Simulation summary

r2SCAN+rVV10 run on RbGaSe2 (I-42d, #122) finished: formation energy = -1.08 eV atom⁻¹
r2SCAN run on FeSbO4 (I41md, #109) finished: formation energy = -1.61 eV atom⁻¹
PBE run on MnCoAs (P4/nmm, #129) finished: formation energy = -0.22 eV atom⁻¹
r2SCAN run on Rh3TlPbTe2 (R-3m, #166) finished: formation energy = -0.20 eV atom⁻¹
r2SCAN+U run on KCo2F6 (Cm, #8) finished: formation energy = -2.44 eV atom⁻¹
r2SCAN run on Ca2PbIrO6 (P21, #4) finished: formation energy = -1.94 eV atom⁻¹
PBE run on TmNi2B2 (C2/c, #15) finished: formation energy = -0.42 eV atom⁻¹
r2SCAN run on Cu4S5 (P63/mmc) finished: formation energy = -0.23 eV atom⁻¹
PBE run on Rb3Au3Sb2 (R-3m) finished: formation energy = -0.47 eV atom⁻¹
r2SCAN run on ordered In0.5Ga0.5Te (P-3m1, #164) finished: formation energy = -0.44 eV atom⁻¹
r2SCAN+U run on MgV3O4 (R-3m, #166) finished: formation energy = -2.34 eV atom⁻¹
r2SCAN run on Li3Cu3V2O8 (Pm, #6) finished: formation energy = -1.95 eV atom⁻¹
r2SCAN run on BaZnGa (P6/mmm, #191) finished: formation energy = -0.38 eV atom⁻¹
r2SCAN run on NaIrTe4 (P21/c, #14) finished: formation energy = -0.39 eV atom⁻¹
r2SCAN+rVV10 run on BiTeClO2(TeO3) (Cm, #8) finished: formation energy = -1.18 eV atom⁻¹
r2SCAN+rVV10 run on CaFeSbI7 (P-1) finished: formation energy = -0.74 eV atom⁻¹
PBE run on Li5Cu2O4(O2)4 (P2/m, #10) finished: formation energy = -0.88 eV atom⁻¹
r2SCAN+U run on Dy2NiO4 (Cmce, #64) finished: formation energy = -3.08 eV atom⁻¹
r2SCAN run on MgTiNb2N4 (Pnnm) finished: formation energy = -1.55 eV atom⁻¹
r2SCAN+rVV10 run on Rb4Cr6S7 (Amm2) finished: formation energy = -1.00 eV atom⁻¹
r2SCAN+rVV10 run on (NO2)OsF6 (Cmmm) finished: formation energy = -1.49 eV atom⁻¹
r2SCAN run on CuAlO2 (I-4m2, #119) finished: formation energy = -2.13 eV atom⁻¹
r2SCAN+rVV10 run on KNi2AlO6 (P-31m, #162) finished: formation energy = -1.77 eV atom⁻¹
HSEsol run on CsTl4F5 (I4, #79) finished: formation energy = -1.85 eV atom⁻¹